DFT results

gas-phase dissociative ionization e⁻ + TiCl2(NEtMe) → TiCl(NEtMe) + Cl⁺ + 2 e⁻
functional: PBE0-D3(BJ)//ωB97X-D3(BJ)
remark: not checked against measurements
Eth (thermochemical, 0 K): 17.79 eV

gas-phase dissociative electron attachment e⁻ + CpH → C5H5 (SMILES [C]1=CCC=C1) + H⁻, parent molecule: cyclopentadiene
functional: B2GP-PLYP-D3(BJ)//ωB97X-D3(BJ)
remark: not checked against measurements
Eth (thermochemical, 0 K): 4.41 eV

gas-phase ion-pair formation e⁻ + GeMe3(OAc) → GeMe3⁺ + OAc⁻ + e⁻
functional: r²SCAN-D4//ωB97X-D3(BJ)
remark: not checked against measurements
Eth (thermochemical, 0 K): 7.54 eV

gas-phase dissociative ionization e⁻ + SiMe(NH2) → Si(NH2) + CH3⁺ + 2 e⁻
functional: CCSD(T)//ωB97X-D3(BJ)
remark: not checked against measurements
Eth (thermochemical, 0 K): 12.90 eV

gas-phase dissociative ionization e⁻ + Mn(MeCp)(CO)3 → Mn(MeCp)(CO)2 + CO⁺ + 2 e⁻
functional: B2GP-PLYP-D3(BJ)//ωB97X-D3(BJ)
remark: this method's mean absolute error is over its lab check's limit; the double hybrid and the other functionals disagree; a ground state's spin is unsure; spin-contaminated
Eth (thermochemical, 0 K): 17.37 eV

gas-phase dissociative electron attachment e⁻ + MeOCH2CH2OMe → CH3OCHCH2OCH3⁻ (as loosely held pieces) + H, parent molecule: 1,2-dimethoxyethane
functional: PBE0-D3(BJ)//ωB97X-D3(BJ)
remark: not checked against measurements
Eth (thermochemical, 0 K): 2.69 eV

the gas-phase dissociative electron attachment e⁻ + PH2(OSiMe3) → PH(OSiMe3) + H⁻
functional: PBE0-D3(BJ)//ωB97X-D3(BJ)
remark: not checked against measurements
Eth (thermochemical, 0 K): 2.52 eV

gas-phase dissociative ionization e⁻ + Ir(MeCp) → Ir⁺ + MeCp + 2 e⁻
functional: r²SCAN-D4//ωB97X-D3(BJ)
remark: not checked against measurements; includes a large, rough spin-orbit shift; a ground state's spin is unsure
Eth (thermochemical, 0 K): 11.84 eV

dissociative electron capture by gaseous SnF(NH₂)₃ to give Sn(NH₂)₃ + F⁻
functional: CCSD(T)//ωB97X-D3(BJ)
remark: not checked against measurements
Eth (thermochemical, 0 K): 1.77 eV

gas-phase ion-pair formation e⁻ + AlMe2(tBu) → AlMe(tBu)⁺ + CH3⁻ + e⁻
functional: r²SCAN-D4//ωB97X-D3(BJ)
remark: not checked against measurements
Eth (thermochemical, 0 K): 9.47 eV

gas-phase dissociative electron attachment e⁻ + Ph → C6H4⁻ (SMILES c1ccccc#1) + H, parent molecule: phenyl radical
functional: CCSD(T)//ωB97X-D3(BJ)
remark: not checked against measurements
Eth (thermochemical, 0 K): 2.88 eV

gas-phase ion-pair formation e⁻ + AlH(nPr) → Al(nPr)⁺ + H⁻ + e⁻
functional: PBE0-D3(BJ)//ωB97X-D3(BJ)
remark: not checked against measurements
Eth (thermochemical, 0 K): 8.65 eV

gas-phase electron-impact dissociative ionization CH₂ClCH₂Cl + e⁻ → H⁺ + CH₂ClCHCl + 2e⁻, parent molecule: 1,2-dichloroethane
functional: CCSD(T)//ωB97X-D3(BJ)
Eth (thermochemical, 0 K): 17.74 eV

gas-phase dissociative ionization e⁻ + AlMe3(NCMe) → AlMe3⁺ + MeCN + 2 e⁻, NCMe: acetonitrile
functional: PBE0-D3(BJ)//ωB97X-D3(BJ)
remark: not checked against measurements
Eth (thermochemical, 0 K): 9.49 eV

gas-phase ion-pair formation e⁻ + MoO2EtCl → Mo(O)EtCl⁺ + O⁻ + e⁻
functional: B2GP-PLYP-D3(BJ)//ωB97X-D3(BJ)
remark: not checked against measurements
Eth (thermochemical, 0 K): 12.74 eV

gas-phase ion-pair formation e⁻ + AlMe3(NMe3) → AlMe2(NMe3)⁺ + CH3⁻ + e⁻
functional: ωB97M-V//ωB97X-D3(BJ)
remark: not checked against measurements
Eth (thermochemical, 0 K): 8.27 eV

the gas-phase dissociative ionization e⁻ + InH2(NMe2) → InH(NMe2) + H⁺ + 2 e⁻
functional: PBE0-D3(BJ)//ωB97X-D3(BJ)
remark: not checked against measurements
Eth (thermochemical, 0 K): 16.57 eV

gas-phase dissociative electron attachment e⁻ + Mn(MeCp)(CO)3 → Mn(CO)3⁻ + MeCp
functional: r²SCAN-D4//ωB97X-D3(BJ)
remark: not checked against measurements; the double hybrid and the other functionals disagree; a ground state's spin is unsure
Eth (thermochemical, 0 K): 3.14 eV

gas-phase ion-pair production with cation rearrangement (e⁻ + GeCl₃(OCH₂CF₃) → GeCl₃⁻ + OCH₂CF₃⁺ + e⁻)
functional: B2GP-PLYP-D3(BJ)//ωB97X-D3(BJ)
remark: not checked against measurements
Eth (thermochemical, 0 K): 7.72 eV

gas-phase ion-pair formation e⁻ + ZnMe2(NMe3) → ZnMe(NMe3)⁺ + CH3⁻ + e⁻
functional: PBE0-D3(BJ)//ωB97X-D3(BJ)
remark: not checked against measurements
Eth (thermochemical, 0 K): 7.83 eV

gas-phase dissociative ionization e⁻ + Co(allyl)(CO) → Co(CO)⁺ + allyl + 2 e⁻
functional: B2GP-PLYP-D3(BJ)//ωB97X-D3(BJ)
remark: not checked against measurements
Eth (thermochemical, 0 K): 9.57 eV

gas-phase dissociative ionization e⁻ + WOCl4(NHMe2) → WOCl4⁺ + HNMe2 + 2 e⁻
functional: B2GP-PLYP-D3(BJ)//ωB97X-D3(BJ)
remark: not checked against measurements
Eth (thermochemical, 0 K): 11.49 eV

polar dissociation of an isolated HOF molecule to OF⁻ and H⁺ by electron impact
functional: r²SCAN-D4//ωB97X-D3(BJ)
remark: not checked against measurements
Eth (thermochemical, 0 K): 15.57 eV

dissociative electron capture by gaseous GeFBr₂ to give GeBr₂ + F⁻
functional: CCSD(T)//ωB97X-D3(BJ)
remark: not checked against measurements
Eth (thermochemical, 0 K): -0.07 eV

the gas-phase dissociative ionization e⁻ + Mo(O)EtCl → MoOCl + C2H5⁺ + 2 e⁻
functional: PBE0-D3(BJ)//ωB97X-D3(BJ)
remark: not checked against measurements; a ground state's spin is unsure
Eth (thermochemical, 0 K): 10.65 eV

gas-phase ion-pair formation e⁻ + GaMe(CF3) → GaMe⁺ + CF3⁻ + e⁻
functional: PBE0-D3(BJ)//ωB97X-D3(BJ)
remark: not checked against measurements
Eth (thermochemical, 0 K): 7.62 eV

electron ionization of gaseous AlCl₃(PH₃) with neutral loss of AlCl₃ to leave PH₃⁺ and 2 free electrons
functional: PBE0-D3(BJ)//ωB97X-D3(BJ)
remark: not checked against measurements
Eth (thermochemical, 0 K): 10.59 eV

the gas-phase dissociative electron attachment e⁻ + GeClI2 → GeI2 + Cl⁻
functional: ωB97M-V//ωB97X-D3(BJ)
remark: not checked against measurements
Eth (thermochemical, 0 K): -1.38 eV

gas-phase dissociative ionization e⁻ + TiCl2(OMe)2 → TiCl2(OMe) + OCH3⁺ (rearranged) + 2 e⁻
functional: B2GP-PLYP-D3(BJ)//ωB97X-D3(BJ)
remark: not checked against measurements
Eth (thermochemical, 0 K): 11.36 eV

the gas-phase ion-pair formation e⁻ + Ir(hfac)(CO)2 → Ir(hfac)(CO)⁻ + CO⁺ + e⁻, hfac: hexafluoroacetylacetonato
functional: B2GP-PLYP-D3(BJ)//ωB97X-D3(BJ)
remark: not checked against measurements
Eth (thermochemical, 0 K): 14.58 eV

reaction SiBr₂I₂(g) + e⁻ → SiBrI₂⁻(g) + Br(g)
functional: r²SCAN-D4//ωB97X-D3(BJ)
remark: not checked against measurements
Eth (thermochemical, 0 K): 0.52 eV

gas-phase dissociative ionization e⁻ + SiMe3(dmp) → SiMe2(dmp)⁺ + CH3 + 2 e⁻, dmp: 3-dimethylaminopropyl
functional: PBE0-D3(BJ)//ωB97X-D3(BJ)
remark: not checked against measurements
Eth (thermochemical, 0 K): 7.44 eV